DFT results

Calculations on tetragonal (P42/nmc) ZrO2 with B on 6.25% of the cation sites and compensating vacancies on 1.56% of the O sites (stress-free, one quasi-random Zr30B2O63 cell) with r2SCAN+rVV10 (remark: not checked against measurements; the tetragonal cell is distorted, and is tetragonal only on average) yield a minimum pseudocubic lattice parameter of 5.092 Å, an intermediate axis length of the pseudocubic unit cell of 5.094 Å and a longest pseudocubic lattice parameter of 5.177 Å.
Calculations on the gas-phase dissociative ionization e⁻ + BeBr2 → BeBr⁺ + Br + 2 e⁻ with CCSD(T)//ωB97X-D3(BJ) (remark: not checked against measurements) yield a thermodynamic threshold (T = 0 K) of 13.35 eV.
With r2SCAN, we obtain for an O atom (bonded to 3 In; 3.38 Å from the defect) at interstitial H (charge -1; as a hydroxyl; nearest metals In at 2.6 Å, In at 2.7 Å, In at 3.0 Å, In at 3.1 Å and In at 3.2 Å) in amorphous In2O3 (remark: not checked against measurements; a learned potential made the glass; it may ionize in a larger cell; metals trap two of the electrons, and in HSE06 such forms are almost never as stable as charge +1; includes a lasting rearrangement of the glass; without the cell's charged background, about 0.2 eV higher per unit of positive charge; with the core hole its sign may differ) an O 1s binding energy shift in the initial-state approximation, relative to the O mean in the pristine film of -0.24 eV and a change in the atom's initial-state O 1s binding energy on introducing the defect of -0.35 eV.
With transition-state theory on r2SCAN-D4//PBE0-D3(BJ), we obtain for the gas-phase reaction TiCp2Et2 → TiCp2HEt + C2H4 (remark: not checked against measurements) a lg(k∞/s⁻¹) at T = 200 °C of -1.6, a lg(k∞/s⁻¹) at T = 300 °C of 0.9 and a lg(k∞/s⁻¹) at T = 400 °C of 2.7.